First-principles data

Calculations on BiTeI (space group P3m1, no. 156) with r2SCAN+rVV10 yield a cohesive energy per atom of 2.58 eV/atom.
Calculations on Bi$_3$TeO$_9$B (space group P6$_3$, no. 173) with r2SCAN yield a cohesive energy per atom of 4.47 eV/atom.
Calculations on Co$_2$B (space group I4/mcm, no. 140) with r2SCAN yield a cohesive energy per atom of 5.40 eV/atom.
With r2SCAN, we obtain for Re$_2$P (space group Pnma, no. 62) a cohesive energy per atom of 6.36 eV/atom.
Calculations on L12 Pt$_3$Co with r2SCAN yield a cohesive energy per atom of 5.58 eV/atom.
Calculations on FeCuSe$_2$ (space group P$\bar{4}$2m, no. 111) with r2SCAN+rVV10 yield a cohesive energy per atom of 3.98 eV/atom.
With r2SCAN, we obtain for Bi$_4$Pb$_7$Se$_{13}$ (space group C2/m, no. 12) a cohesive energy per atom of 3.14 eV/atom.
Calculations on Pb3Bi2S6 (space group Cmcm) with r2SCAN yield a cohesive energy per atom of 3.33 eV/atom.